Computed values

Crystal, Space group, Method, Result
monoclinic Sb2SeTe2, P2/m, rev-vdW-DF2, average bond length from Se to its 3 closest atoms 2.840 Å
SrCa5V4O14, Amm2, DFT (r2SCAN), density of states within about 0.4 eV of the Fermi energy 0.295 states/eV per atom
tetragonal SrPt3Ga4, P4/mmm, hybrid DFT (HSE06), elastic stiffness coefficient c33 136.4 GPa; elastic stiffness coefficient c44 26.28 GPa; Poisson's ratio νH in the Hill approximation 0.394
monoclinic Cu2HgGeS3Se, Cm, MACE-MPA-0 (machine-learned potential), lowest optical phonon frequency at Γ (imaginary shown as negative) 38.80 cm-1